DFT results

We ran HSE06+D3 on chalcopyrite copper aluminum ditelluride (anion: Te) and found that its energy change on hydrolysis to give H2Te is -0.70 eV per H₂O.